Calculated properties

| formula | symmetry | case | method | remark | result |
|---|---|---|---|---|---|
| bare WC(0001), ending in W | - | ordered monolayer of the amine C8H19N (R-NH2 → RNH2*, R = octyl), 5.47 molecules per nm², 2 per cell | r2SCAN+rVV10 on rev-vdW-DF2 geometries | this kind of calculation missed its lab check; such changes were mostly too negative | ΔΦ -3.23 eV |
| the reaction chd* → cyclo[CH2CHCHCHCHCH]* + H* on Rh(111) precovered with 1.9 (MeCp) per nm² | - | 1.57 nm² cell, chd: 1,3-cyclohexadiene | harmonic transition-state theory on RPBE//rev-vdW-DF2 | any barrier to entering the layer is left out; the saddle is mainly another motion than the bond's breaking; may be too fast, as any rise to the separated fragments isn't counted | log10 of the reactive sticking coefficient at 300 °C, neglecting site blocking by the layer -8.2 |
| the reaction Al(N(CH3)2)(CH3)2* → Al(N(CH3)2)(CH3)* + CH3* on Al-terminated D023-ZrAl3(110) | - | - | harmonic transition-state theory on optB88-vdW//rev-vdW-DF2 | the same calculation in rev-vdW-DF2 missed its lab check on barriers; no saddle, as the path falls straight to the products | lg(k_fwd/s⁻¹) at 200 °C 13.0; lg(k_fwd/s⁻¹) at 300 °C 13.1; lg(k_fwd/s⁻¹) at 400 °C 13.1; log10 of the reverse rate constant in s⁻¹ at 300 °C, per site at unit coverages 10.2; reactive sticking coefficient at 300 °C (log10) 0.0 |
| the reaction MoO2(acac)2* → MoO2(CH3C(O)CHC(CH2)O)(acac)* + H* on Mo(321) precovered with 7.8 H per nm² | - | 1.67 nm² cell, acac: acetylacetonate | optB88-vdW//rev-vdW-DF2 | the same calculation in rev-vdW-DF2 missed its lab check on clean surfaces' barriers; the barrier may be far too high, as the path may not begin at the reactant's lowest pose; the clean surface was searched harder than the layer; further bonds break past the saddle | ΔEa,app (covered − clean), with gas-phase reference states 1.23 eV |
| Rh(PF3)* → Rh* + PF3* step on a RhAl(110) surface terminated by both Al and Rh and precovered with 4.0 Al(CH3) per nm² | - | 1.01 nm² cell | harmonic transition-state theory on rev-vdW-DF2 | this method missed its lab check on clean surfaces' barriers | lg(k_fwd/s⁻¹) at 200 °C 3.4; lg(k_fwd/s⁻¹) at 300 °C 5.1; lg(k_fwd/s⁻¹) at 400 °C 6.3; log10 of the reverse rate constant in s⁻¹ at 300 °C, per site at unit coverages 2.7 |
| zinc-blende GaAs | F-43m | Pd on Ga's site, charge -1, spin 1, about C3v symmetry, nucleus: Ga with 4 As at 2.41 to 2.47 Å, 3.95 Å from the atom with the most spin, mean of 3 alike | r2SCAN on HSE06 geometries | the ground state is unsure; sensitive to the k-mesh | net unpaired spin inside the atomic Voronoi polyhedron 0.013 electrons |
| TaO(C2H3O2)(OH)4²⁻ ion in water solution | - | distorted octahedral, singlet, ligand bound by 1 carboxyl O; ligand, in any protonation state: acetate | ωB97M-V/SMD//B3LYP-D4 with no outer waters | - | Wiberg bond order between tantalum and the coordinated carboxyl oxygen 0.25; Wiberg bond index (WBI) of the Ta–oxo bond 1.59; smallest Wiberg bond order among the Ta–OH bonds 0.62; greatest Wiberg bond index from Ta to a hydroxido ligand 0.76 |
| SnSSe (Se-Sn-S from the bottom) on PtSe2 bilayer with the top layer displaced halfway from the AbC AcB toward the AbC BaC stacking | - | sites lettered from the bottom, anions in capitals, strained to a common lattice | rev-vdW-DF2 | not checked against measurements; sensitive to the choice of valence shells | E − E(AbC AcB) 15.36 meV per unit cell; vertical distance between the nearest atomic planes of adjacent layers 3.090 Å |
| one Nb atom on substrate-free monolayer 1H-MoTe2 with an isolated O_Te point defect in the top Te sublayer | - | - | rev-vdW-DF2 on r2SCAN+rVV10 geometries | not checked against measurements; the top is a crossing of two electronic states; a trap on the path costs more to leave; from below, a trap on the path costs more to leave; assumes that the spin changes freely | crossing barrier from the upper face to the lower face, with the landed adatom as initial state 1.99 eV; penetration barrier from below, relative to the landing site 0.35 eV |
| Sc at the coincidence interface of Mo(110) with Ru(0001) | - | one solute atom per 1.05 nm², matched at 15:16 surface cells, rotated by 24.7°, Ru strained by 3% and 0.9% | r²SCAN | not checked against measurements; an idealized interface, with no sites tried inside the Ru | solute segregation energy from a bulk Mo substitutional site to the Ru fracture surface (negative = favourable) -1.35 eV |
| In-Ga-Zn oxide (amorphous, 2:1:2 metal atomic ratio) | - | Ga atom (bonded to 4 O; to 5 O without the defect; 3.87 Å from the defect) at interstitial H (charge +1; as a hydroxyl; nearest metals Zn at 2.5 Å, In at 2.7 Å, Zn at 2.7 Å, In at 2.8 Å and In at 3.5 Å) | r²SCAN | such values missed their lab check; a learned potential made the glass; includes a lasting rearrangement of the glass; the sign means little, as η is near 1 | ⁷¹Ga C_Q -20.0 MHz; electric field gradient asymmetry parameter 0.97 |
| reaction TaH(NH3)Cp2* → TaH(NH2)Cp2* + H* on N-terminated ε-TaN(10-11) | - | - | harmonic transition-state theory on r2SCAN+rVV10//rev-vdW-DF2 | the same calculation in rev-vdW-DF2 missed its lab check on barriers; an adsorbate's ring lies on the surface, and has nearly left its metal | lg(k_fwd/s⁻¹) at 200 °C 7.8; lg(k_fwd/s⁻¹) at 300 °C 8.6; lg(k_fwd/s⁻¹) at 400 °C 9.2; log10 of the reverse rate constant in s⁻¹ at 300 °C, per site at unit coverages -6.0 |
| galena (PbS) | Fm-3m | Cd on Pb's site | DD-RSH-CAM | - | shortest Cd–S separation, defect charge 0 2.79 Å; displacement of Cd from the lattice site in charge state 0 0.01 Å |
| W | Im-3m | ordered alloy with Se on 1 of 16 W sites, neutral W15Se cell of symmetry Pm-3m, in tension along [100], other stresses relaxed | r²SCAN | - | ε_trans along [010] at ε_axial = +15% -4.7 %; ε_trans along [010] at ε_axial = +16.2% -5.2 %; ε_trans along [010] at ε_axial = +17.5% -5.7 % |
| ordered Hf0.5Zr0.5O2 | Pc | Si_Hf-Si_Hf pair, polar orthorhombic phase, Hf and Zr in alternate (001) planes, charge -1, spin 1/2, about C1 symmetry, nucleus: Si with 5 O at 1.71 to 1.83 Å, part of the defect, 6.45 Å from the atom with the most spin | PBEsol on HSE06 geometries | this charge is never the stable one | net unpaired spin inside the atomic Voronoi polyhedron 0.000 electrons |
| h-BN | P63/mmc | O on N's site next to a vacancy of B, at the measured lattice, charge -1, spin 1/2, about C2v symmetry, nucleus: B with 3 N at 1.44 to 1.46 Å, 3.8 Å from the atom with the most spin, mean of 2 alike | PBEsol on HSE06 geometries | - | a_iso(¹¹B) 5.85 MHz; b(¹¹B) (A∥ = a + 2b) 0.76 MHz; e²qQ/h for ¹¹B 3.41 MHz; net unpaired spin inside the atomic Voronoi polyhedron 0.004 electrons |